Simulation summary

[r2SCAN + transition-state theory] V_O defect in amorphous In-Ga-Zn oxide, In/Ga/Zn = 1/3/6, structure 5, 154 atoms per cell (remark: a learned potential made the glass; not checked against measurements): log10 D0 (cm²/s), q = +2, 100–400 °C = -1.0
[HSE06 on r2SCAN geometries] In-Zn-O in the amorphous phase (In:Zn at. ratio 2:1), O atom (bonded to 1 In and 2 Zn at 1.87 to 2.05 Å), quenched, defect-free, sample ID 6 (remark: such values missed their lab check; a learned potential made the glass): C_Q (e²qQ/h) of ¹⁷O = -4.87 MHz